- Zr8C3ON4 (space group No. 166): r2SCAN average volume per atom 12.4 Å³/atom
- barium palladium arsenide Ba2Pd6As3 (space group No. 189): r2SCAN average volume per atom 20.8 Å³/atom